Computed values

the indium gallium aluminum antimonide In2GaAlSb4 (space group Cm) was studied in PBEsol, where its ΘD (elastic) equals 220.7 K.
Within PBEsol, the cesium potassium sulfide CsKS2 (space group Imm2) is found to have a ΘD (elastic) of 127.7 K.
Within PBEsol, SrZnOTe (space group P63mc) is found to have a ΘD (elastic) of 256.6 K.
the niobium nickel boride NbNiB4 (space group Cmmm) was studied in PBEsol, where its ΘD (elastic) equals 758.1 K.